Simulation summary

N-type carriers in KAuO2 in Pmmm was studied in r2SCAN+SOC, where its (PF/τ)_max (300 K) equals 11 ×10¹⁰ W/(m K² s), its (PF/τ)_max (600 K) equals 34 ×10¹⁰ W/(m K² s) and its (PF/τ)_max (900 K) equals 57 ×10¹⁰ W/(m K² s). Within HSE06+SOC, n-type carriers in BaZnSi3O8 in P-1 is found to have a (PF/τ)_max (300 K) of 2.9 ×10¹⁰ W/(m K² s), a (PF/τ)_max (600 K) of 8.0 ×10¹⁰ W/(m K² s) and a (PF/τ)_max (900 K) of 14 ×10¹⁰ W/(m K² s). Hole transport in Sm3GaC in Pm-3m was studied in r2SCAN+SOC (remark: The undoped crystal's own electrons and holes change the coefficient by 10 μV/K or more up to 10²⁰ per cm³ at 300 K, up to 10²¹ at 600 K and up to 10²¹ at 900 K, and the second set's often at heavier doping and lower temperature too. Those values hang on the overlap, and on giving electrons and holes the same relaxation time. r2SCAN can close a real gap), where its (PF/τ)_max (300 K) equals 15 ×10¹⁰ W/(m K² s), its (PF/τ)_max (600 K) equals 35 ×10¹⁰ W/(m K² s) and its (PF/τ)_max (900 K) equals 37 ×10¹⁰ W/(m K² s). Hole transport in HfSnS3 in Pnma was studied in r2SCAN+SOC (remark: The undoped crystal's own electrons and holes change the coefficient by 10 μV/K or more up to 10¹⁸ per cm³ at 900 K, and the second set's often at heavier doping and lower temperature too. Those values hang on the gap, and on giving electrons and holes the same relaxation time. r2SCAN usually makes a gap too narrow. HSE06 gives these bands a gap of 1.67 eV), where its (PF/τ)_max (300 K) equals 5.5 ×10¹⁰ W/(m K² s), its (PF/τ)_max (600 K) equals 12 ×10¹⁰ W/(m K² s) and its (PF/τ)_max (900 K) equals 17 ×10¹⁰ W/(m K² s).